## rhombohedral Zn₅S₃Se₂ in R3m, under +1.5% shear between [0001] and [11̄00]
PBEsol results
harmonic average of the effective mass of holes over crystal directions: 0.327 m0
elastic strain energy: 0.383 meV atom⁻¹
τ_shear: 0.401 GPa

## tetragonal Cd₂ZnTe₃ in I4̄m2
AM05 results
harmonic average of the effective mass of holes over crystal directions: 0.158 m0

## rhombohedral Lu₂GaAlO₆ in R3
PBEsol results
electron effective mass m*: 0.36 m0

## Y6FeCo3Ni14 in R3m
PBE results
E_f: -0.33 eV per atom

## tetragonal Ba₂NbZrO₆ in P4/mmm
MACE-MPA-0 (machine-learned potential) results
V/N: 14.9 Å^3/atom

## monoclinic BaSrTi₂O₆ in Pm, pressurized to 2 GPa
PBE results
maximum distance from Ba to its first-shell neighbors: 2.977 angstrom
relative change in volume ΔV/V0: -1.780 %

## rhombohedral SnC₃Si in R3m
PET-MAD-S 1.6 (machine-learned potential) results
GH: 102.3 GPa
VRH Young's modulus: 259.5 GPa
elastic constant C11: 303.2 GPa
elastic constant C12: 144.4 GPa
elastic constant C13: 77.77 GPa
elastic constant C33: 486.7 GPa

## trigonal In₂AlSb₂As in P3m1, +1.2% equibiaxial strain in (0001)
PBEsol results
calculated E_gap: 0.00 eV

## alpha-AuO₂F₆, -3% [100] uniaxial strain
PBEsol+D3(BJ) results
calculated E_gap: 0.00 eV

## orthorhombic Gd₂TiN₃ in Immm, -1% equibiaxial strain in (100)
PBEsol results
V/N: 12.6 Å^3/atom

## hexagonal MgBi in P6̄m2
LDA results
lowest optical phonon frequency at Γ (imaginary shown as negative): 117.1 cm⁻¹

## KMgBi in P4/nmm, +2.25% shear strain between [100] and [001]
r2SCAN results
remark: without LO-TO splitting
maximum zone-center phonon frequency (no LO-TO splitting): 252 cm⁻¹

## CrTiCN in Cm
revPBE results
density of states within about 0.4 eV of the Fermi energy: 0.333 states/eV per atom
largest single-site spin moment (m_max): 1.732 μB

## monoclinic TaNbO₅ in P2₁/m, +1.2% [010] uniaxial strain
PBE results
elastic strain energy: 3.465 meV atom⁻¹
uniaxial normal stress (compression negative): 7.130 GPa

## FeNi3B2 in Fmm2, +3% uniaxial strain along [010]
PBEsol results
remark: not the ground state
density of states within about 0.2 eV of the Fermi energy: 0.804 states/eV per atom
spin polarization ratio near the Fermi energy: -29.27 %
largest single-site spin moment (m_max): 1.854 μB
elastic strain energy: 7.266 meV atom⁻¹
uniaxial normal stress (compression negative): 8.832 GPa

## monoclinic MgGeTe₃ in Pm, +1.2% equibiaxial strain in (001)
PBE0 results
calculated E_gap: 1.37 eV

## ScB2As3 in P-3m1
PBE+D3(BJ) results
E_f: 0.10 eV per atom

## HfZrTi2O8 in Cmm2, +1% uniaxial strain along [100]
r2SCAN results
harmonic average of the effective mass of holes over crystal directions: 2.514 m0
elastic strain energy: 1.418 meV atom⁻¹
uniaxial normal stress (compression negative): 3.886 GPa

## tetragonal Ge₄SSe₃ in P4/mmm
PET-MAD-S 1.6 (machine-learned potential) results
V/N: 21.8 Å^3/atom

## NaSi in C2/c, +2.4% biaxial strain in the (001) plane, other dimensions held
PBEsol results
electron effective mass m*: 0.28 m0

## orthorhombic ZrTi₃O₈ in Cmmm
GFN1-xTB (tight binding) results
calculated E_gap: 1.62 eV

## cubic TiPtSi in F4̄3m, +1% [001] uniaxial strain
PBE results
εs: 23.5

## orthorhombic CdHgPCl in Pmm2, +2.4% biaxial strain in (010), no Poisson relaxation
r2SCAN+rVV10 results
electron effective mass m*: 0.21 m0

## rhombohedral MgMn₄S₆ in R3̄, -3.6% biaxial strain in (0001), no Poisson relaxation
PBEsol results
density of states within about 0.4 eV of the Fermi energy: 0.600 states/eV per atom
spin polarization ratio near the Fermi energy: 0.30 %
largest single-site spin moment (m_max): 2.612 μB
elastic strain energy: 15.19 meV atom⁻¹
average in-plane stress (tensile positive): -4.526 GPa